Formula, Space group, System, Theory, Remark, Result
the reaction SiH4* + Cl* → SiH3* + HCl* on Co/Si-terminated CoSi(100) precovered with 8.5 Cl per nm², -, 1.17 nm² cell, harmonic transition-state theory on r2SCAN+rVV10//rev-vdW-DF2, "the same calculation in rev-vdW-DF2 missed its lab check on clean surfaces' barriers; the surface itself rearranges; the barrier may be too high, as the path starts above the reactants' lowest state; the layer rearranges into a higher form than its reference, and a lower one may exist; the slab's lower magnetic state isn't used", "log10 of the backward rate constant in s⁻¹ (300 °C, per site at unit coverages) -8.0"
dissociation of Co(cyclo[CCHCHCHCH])(CO)₂* into Co(CO)₂* and cyclo[CCHCHCHCH]* on Al/Co-terminated CoAl(110), -, -, RPBE//rev-vdW-DF2, "no saddle, and the path may rise further", energy of the proposed path's top above the adsorbed reactant 1.13 eV
LaSnZn, "P6₃/mmc, No. 194", r2SCAN-relaxed structure, hybrid DFT (HSE06), -, ballistic conductance per area (across the (0001) plane) 0.0706 ×10¹⁵ S/m²; ballistic conductance per area (across the (10-10) plane) 0.105 ×10¹⁵ S/m²; ballistic conductance per area (across the (11-20) plane) 0.106 ×10¹⁵ S/m²; ballistic conductance per area (across the (10-11) plane) 0.106 ×10¹⁵ S/m²
gas-phase reaction SiCl3(CH2CH2CH3) + SiF(OSiH3)3 → SiFCl2(CH2CH2CH3) + SiCl(OSiH3)3, -, second reactant: a molecular model of a fluoride; surface modeled: silica, PBE0-D3(BJ)//ωB97X-D3(BJ), not checked against measurements, reaction enthalpy at 298 K 4.5 kJ/mol
clean RuAl(110), -, "surface Al atom (bonded to 6 Ru and 4 Al, and to F of the adsorbate; level with the adsorbate-free surface's top heavy atom) beside intact adsorbed BF3, at a coverage of 1.00/nm²", r2SCAN on r2SCAN+rVV10 geometries, -, "Bader charge of Al (ground state) 1.93 e; Bader charge of Al (with the core hole, counting its charge) 0.58 e"
gas-phase reaction BMe2(NMe2) → BHMe2 + MeN=CH2, -, -, r2SCAN-D4//PBE0-D3(BJ), not checked against measurements, reaction enthalpy at 298 K 229.6 kJ/mol
aqueous cleavage of the Si-O bond of Si(CH3)3-OSi(OH)3 (a cluster model of a silylated oxide or low-k film) by H3PO4 with H3O⁺, -, "adduct-free direct pathway, 1 M etchant as a preformed complex, 3 added explicit waters", LC-ωPBE-D3(BJ)/SMD//B3LYP-D4, this method missed its lab check; the change with temperature is unreliable, "log10 of the Eyring rate per bond in s⁻¹ (80 °C, 1 mol/L of preassociated etchant) -3.0; log10 of the Eyring rate per bond in s⁻¹ (160 °C, 1 mol/L of preassociated etchant) -1.9"
electron-impact ion-pair formation from gas-phase WCl₅(NH₂) giving WCl₄(NH₂)⁺ and Cl⁻, -, -, r2SCAN-D4//ωB97X-D3(BJ), not checked against measurements, thermochemical threshold energy at 0 K 6.71 eV
B2 ReTi, -, -, RPBE + Boltzmann transport with electron-phonon scattering, the same calculation in r2SCAN missed its lab check, "phonon-limited resistivity at 295 K 6.66 μΩ cm; electron mean free path at 295 K, as ρλ over the phonon-limited resistivity 9.61 nm"
Si–Si bond cleavage in the silicon cluster model Si(OH)₃-SiH₃ by HF and H₃O⁺ in aqueous solution, -, associative route in 1 M pre-associated etchant with 3 extra explicit solvent waters, ωB97M-V/C-PCM//B3LYP-D4, this method missed its lab check, "Gibbs energy barrier at 25 °C (largest rise from the reactants or any minimum reached first) 119.4 kJ/mol; log10 of the Eyring rate per bond in s⁻¹ (25 °C, 1 mol/L of preassociated etchant) -8.1"
the reactant complex of the gas-phase insertion SiH(CH3)3 + SiHCl → CH3Si(CH3)2SiH2Cl, -, singlet, PBE0-D3(BJ)//ωB97X-D3(BJ), not checked against measurements, enthalpy at 298 K relative to the separated reactants -56.6 kJ/mol
scission of surface-bound CHCHC into surface-bound CHC and CH on Co(0001), -, -, optB88-vdW//rev-vdW-DF2, "the same calculation in rev-vdW-DF2 missed its lab check; the barrier may be too low, as DFT didn't follow the whole path", activation barrier from the adsorbed reactant 0.88 eV
"W native oxide, modeled as a-WO₃ with 4.1 OH/nm²", -, "reaction butanal → C4H7O* + H* (as an enolate), 1.46 nm² surface unit cell", r2SCAN+rVV10, one patch of a glass that a learned potential made, H-O distance at the transition state (a bond that the reaction forms) 1.27 Å; O-W distance at the transition state (a bond that the reaction forms) 2.10 Å; C-H distance at the transition state (a bond that the reaction breaks) 1.38 Å; lower bound on the transition state's imaginary frequency 1125 cm-1
Ge-I, -, "H interstitial, chemical potentials referenced to the elemental phases", rev-vdW-DF2 with HSE06 band edges, an unsure finite-size correction; not checked against measurements, formation energy with Fermi level in mid gap 1.37 eV; most stable charge with Fermi level in mid gap -1 e
reaction Ir(C2H4)2Cp(g) + 9 HCOOH(g) → Ir(s) + 18 CO(g) + 31/2 H2(g), -, -, r2SCAN+rVV10//rev-vdW-DF2, "this method missed its lab check, putting depositions too far uphill", electronic reaction energy 23.05 eV; reaction free energy with each gas at 1 bar (200 °C) 3.68 eV; reaction free energy with each gas at 1 bar (300 °C) 0.46 eV; reaction free energy with each gas at 1 bar (400 °C) -2.78 eV
fluorinated m-HfO₂(1̄11) with 18.3 F/nm², -, "reaction Hf* + F* + H2(g) → HfH* + HF(g) at a top Hf atom (originally bonded to already come out onto the surface, 6.3 Å from its site, and has 6 F), restructured surface, 1.31 nm² supercell", ωB97M-V//r2SCAN+rVV10, "not checked against measurements; the surface has many rebuilt forms, and lower ones may exist; the surface is metastable, as it has a lower form", reaction energy of the ligand's uptake 2.30 eV